Computed values

* non-crystalline SiO₂ carrying 4.1 Si-CH₃ terminations per nm² of surface, C atom (in C5H2F6O2; bonded to 3 F and C; one of 2 alike) of reacted hexafluoroacetylacetone (enol) (turned into C6H5F6O2 (with CH3 from the slab, on Si)), 0.69 nm⁻² coverage: PBEsol ΔSCF on r2SCAN+rVV10 geometries (remark: not checked against measurements; one small patch, and a learned potential made the glass; other products may be lower) C 1s core-level shift relative to C bonded to 3 F and C in gas-phase Hhfac, averaged over 2 such atoms -1.59 eV
* bare (-111) surface of monoclinic HfO₂, band of the antisymmetric Si-Cl stretch of Cl bonded to Si (one mode per cell) at the reacting site after the step SiCl4 → SiCl3* + Cl*, in-plane cell area of 1.3 nm²: r2SCAN+rVV10 (remark: such values missed their lab check in r2SCAN+rVV10; the product may have lower forms) band position (harmonic approximation) 620 cm⁻¹